Calculated properties

monoclinic CuSnSbSe3 (P21/m) by r2SCAN and r2SCAN+rVV10 (remark: has imaginary modes) → ion-clamped dielectric constant 23.4, index of refraction 4.84, birefringence Δn 1.131, below-gap reflectance 0.432, αe 30.9 Å³ per formula unit, highest LO frequency of the IR-active modes 188 1/cm
Ba6N2Te3 (R-3c) by r2SCAN and r2SCAN+rVV10 → ion-clamped dielectric constant 6.22, phonon contribution to the static permittivity 13.9, index of refraction 2.49, birefringence Δn 0.025, below-gap reflectance 0.183, αe 56.3 Å³ per formula unit
orthorhombic K2ZnCl4 (Pna21) by r2SCAN and r2SCAN+rVV10 (remark: has imaginary modes) → ion-clamped dielectric constant 2.53, index of refraction 1.59, birefringence Δn 0.027, below-gap reflectance 0.052, αe 15.5 Å³ per formula unit, highest LO frequency of the IR-active modes 342 1/cm
CaBi2O4 (C2/c) by r2SCAN meta-GGA → ion-clamped dielectric constant 4.51, phonon contribution to the static permittivity 11.4, index of refraction 2.12, birefringence Δn 0.166, below-gap reflectance 0.129, αe 15.9 Å³ per formula unit